r²SCAN+rVV10 run on ScHf5N4 (space group No. 12) finished: magnetization M = 0.00 μ_B/atom
DFT (PBEsol) run on Heusler MgNi2In (space group No. 225) finished: crystallographic density D_x = 7.52 g/cm³, formation energy with respect to competing phases = 14 meV per atom, density of states at the Fermi energy = 0.57 per eV per atom
r²SCAN+rVV10 run on KLi3Al4Se6 (space group No. 12), (001) surface finished: γ_surf = 0.45 J m-2
r²SCAN+rVV10 run on LuIrBr (space group No. 164) finished: atomic volume = 25.6 A^3/atom
DFT (PBEsol) run on SrPdGa3 (space group No. 63), (101) surface finished: E_vac − E_F = 3.82 eV
r2SCAN meta-GGA run on TiPtSi (space group Pnma), interstitial F finished: binding energy of a single interstitial F atom = 1.04 eV, volume change on inserting one F atom = 9.0 Å3, M_tot(host cell + one F atom) − M_tot(host cell) = 0.00 μ_B
r2SCAN meta-GGA run on Ge3As2P (space group No. 12) finished: atomic volume = 24.1 A^3/atom
r2SCAN meta-GGA run on InF3 (space group No. 12), (001) surface finished: valence band maximum below the vacuum level = 10.47 eV
G0W0 from r²SCAN run on monoclinic ZrO2 (space group No. 14) finished: calculated difference between the direct and fundamental G0W0 band gaps without excitonic effects = 0.05 eV
r²SCAN+rVV10 run on SiSe (space group No. 36) finished: enthalpy of formation = -0.33 eV/atom
r2SCAN meta-GGA run on ZrGe2O6 (space group P-31m) finished: crystallographic density D_x = 5.85 g/cm³, formation energy with respect to competing phases = 32 meV per atom, atomisation energy per atom = 5.80 eV/atom
G0W0 from r²SCAN run on wakefieldite (YVO4) finished: calculated E_g^G₀W₀ = 5.20 eV; vs measured: optical gap 4.0 eV (approximate absorption edge)
r²SCAN+rVV10 run on Sc2Al (space group No. 194), (11-20) surface finished: γ_surf = 1.42 J m-2
r²SCAN+rVV10 run on GaGeSe3 (space group No. 162) finished: crystallographic density D_x = 5.30 g/cm³, formation energy with respect to competing phases = 69 meV per atom, atomisation energy per atom = 3.46 eV/atom
HSE06 hybrid DFT run on Ga14AlWO24 (space group P1) finished: calculated E_gap = 0.69 eV
DD-RSH-CAM run on MgSi16O32 (space group No. 10) finished: calculated E_gap = 5.19 eV
the study of a defect in HSE06 (with r²SCAN's lattice and size correction) run on Be2Ge2As3P (space group No. 5), As_Be finished: HSE06 depth of the defect's deepest level from the nearer band edge = 0.39 eV
r2SCAN meta-GGA run on LiCdGe (space group P21/c) finished: enthalpy of formation = -0.16 eV/atom
r2SCAN meta-GGA run on Hf4GaC2 (space group No. 194) finished: modulus of rigidity (G) = 96 GPa, modulus of elasticity = 238 GPa
HSE06 hybrid DFT run on CuZn3InS5 (space group No. 1) finished: calculated E_gap = 2.15 eV
r²SCAN+rVV10 run on Y2CSe (space group No. 166), (10-14) surface finished: γ_surf = 0.97 J m-2
derived from HSE06, and from the study of doping limits (r²SCAN, against HSE06's band edges) run on NaAlTe2 (space group No. 140) finished: energy difference between the n-type and p-type doping limits = 1.36 eV
r2SCAN meta-GGA run on Zr3Fe4Ge4 (space group No. 71) finished: modulus of rigidity (G) = 74 GPa, modulus of elasticity = 190 GPa
r²SCAN, from the Fermi surface run on YNiAl3 (space group Pnma) finished: average plasma frequency = 3.63 eV
r2SCAN meta-GGA run on NaBaSn (space group No. 44) finished: crystallographic density D_x = 4.39 g/cm³, formation energy with respect to competing phases = 38 meV per atom, atomisation energy per atom = 2.66 eV/atom
HSE06 hybrid DFT run on Ga4GeSb2Se (space group No. 121) finished: calculated E_gap = 0.72 eV
the study of adsorption in HSE06 (starting from r²SCAN's structures) run on Mg3Ni3MnO8 (space group No. 12), (10-1) surface, slab: large finished: adsorption energy E_ads of OH calculated with the HSE06 hybrid functional = -0.44 eV
r2SCAN meta-GGA run on stannite Cu2CdSnTe4 finished: enthalpy of formation = -0.27 eV/atom
r2SCAN meta-GGA run on Sr5Al3F19 (space group No. 87), (001) surface finished: γ_surf = 0.61 J m-2
band alignment (HSE06, as a correction to r²SCAN) run on Y3AlO6 (space group Cmc21), (110) surface, against: Si finished: HSE06 conduction-band discontinuity E_c − E_c(Si) = 4.27 eV, VBO relative to Si (HSE06, positive for a VBM below that of Si) = 0.66 eV, minimum band offset relative to silicon (HSE06) = 0.66 eV
r²SCAN+rVV10 run on BiAlTeO6 (space group No. 163), (0001) surface (remark: may be polar) finished: γ_surf = 2.55 J m-2
r2SCAN meta-GGA run on tetragonal NaNbO3 (space group P4/mbm) finished: enthalpy of formation = -2.73 eV/atom; vs measured: NaNbO3 (Pbcm): formation enthalpy -1315.9 kJ/mol (298 K)